{"compound": "MgZn7O8", "space_group": "P3m1, No. 156", "system": "neutral oxygen vacancy, Wyckoff 3d, x = 0.5, y = 0.5, z = 0.38, oxygen-rich growth conditions", "method": "DFT (r2SCAN)", "defect formation energy without geometry optimisation [eV]": 4.51, "change in total magnetic moment [μB]": 0.0}
{"compound": "YAlGeO5", "space_group": "Pbam", "system": "neutral Y vacancy, Y-rich", "method": "DFT (r2SCAN)", "defect formation energy without geometry optimisation [eV]": 16.34, "change in total magnetic moment [μB]": 1}
{"compound": "MgZnSe2", "space_group": "Pmn21, No. 31", "system": "neutral zinc vacancy, Zn-rich regime", "method": "r²SCAN+rVV10", "defect formation energy without geometry optimisation [eV]": 4.26, "change in total magnetic moment [μB]": 2}
{"compound": "Ca2PdGa", "space_group": "R3m, No. 160", "system": "neutral calcium vacancy, under Ca-rich growth conditions, 3a site at x = 0, y = 0, z = 0", "method": "r²SCAN+rVV10", "defect formation energy without geometry optimisation [eV]": 2.25}
{"compound": "In7AlAs8", "space_group": "F-43m, No. 216", "system": "neutral arsenic vacancy, 16e site (0.88, 0.88, 0.88), under As-rich conditions", "method": "r²SCAN+rVV10", "defect formation energy without geometry optimisation [eV]": 2.84, "change in total magnetic moment [μB]": 0.9}
{"compound": "SrNb2O4", "space_group": "Pbcm, No. 57", "system": "neutral oxygen vacancy, Wyckoff 4d, x = 0.49, y = 0.65, z = 0.25, oxygen-rich growth conditions", "method": "DFT (r2SCAN)", "defect formation energy without geometry optimisation [eV]": 5.95, "change in total magnetic moment [μB]": 0.0}
{"compound": "thiospinel CoRh2S4", "space_group": "Fd-3m, No. 227", "system": "neutral rhodium vacancy, Rh-rich regime", "method": "DFT (r2SCAN)", "defect formation energy without geometry optimisation [eV]": 3.70}
{"compound": "TiAsTe", "space_group": "Immm, No. 71", "system": "neutral tellurium vacancy, Te-rich regime", "method": "DFT (r2SCAN)", "defect formation energy without geometry optimisation [eV]": 2.29, "change in total magnetic moment [μB]": 0.0}
{"compound": "VNi3Al2", "space_group": "P4/mmm", "system": "neutral Al vacancy, Al-rich", "method": "DFT (r2SCAN)", "defect formation energy without geometry optimisation [eV]": 2.80, "change in total magnetic moment [μB]": 0.2}
{"compound": "ZrMnSi2", "space_group": "Pbam", "system": "neutral Zr vacancy, site 4g at 0.17 0.18 0, Zr-rich", "method": "DFT (r2SCAN)", "defect formation energy without geometry optimisation [eV]": 4.00, "change in total magnetic moment [μB]": 0.0}
{"compound": "chalcopyrite zinc silicon phosphide", "space_group": "I-42d, No. 122", "system": "neutral phosphorus vacancy, P-rich regime", "method": "DFT (r2SCAN)", "defect formation energy without geometry optimisation [eV]": 3.73, "change in total magnetic moment [μB]": 1}
{"compound": "La3MgBi5", "space_group": "P63/mcm, No. 193", "system": "neutral magnesium vacancy, Mg-rich regime", "method": "r²SCAN+rVV10", "defect formation energy without geometry optimisation [eV]": 1.72}
{"compound": "Au2GeS3", "space_group": "Cmc21, No. 36", "system": "neutral gold vacancy, Au-rich regime", "method": "r²SCAN+rVV10", "defect formation energy without geometry optimisation [eV]": 0.67}
{"compound": "Ca2CuZn2P3", "space_group": "P63/mmc", "system": "neutral Ca vacancy, Ca-rich", "method": "DFT (r2SCAN)", "defect formation energy without geometry optimisation [eV]": 3.16, "change in total magnetic moment [μB]": 0.0}
{"compound": "beta′-MoO3", "space_group": "P21/c", "system": "neutral Mo vacancy, site 4e at 0.46 0.53 0.71, Mo-rich", "method": "DFT (r2SCAN)", "defect formation energy without geometry optimisation [eV]": 17.60, "change in total magnetic moment [μB]": 2}
{"compound": "CdGaSbS", "space_group": "R3m, No. 160", "system": "neutral gallium vacancy, Ga-rich regime", "method": "r²SCAN+rVV10", "defect formation energy without geometry optimisation [eV]": 3.20}